Task: estimate the WC result for ordered Al0.5In0.5N (P4/mmm) (remark: doubtful: it includes the strain energy of another functional's geometry).
Answer: mixing energy relative to AlN and InN in the Fm-3m structure 283.6 meV per atom

Task: estimate the PBE result for ordered Al0.25In0.75N (Pm-3m) (remark: doubtful: it includes the strain energy of another functional's geometry).
Answer: mixing energy relative to AlN and InN in the Fm-3m structure 190.2 meV per atom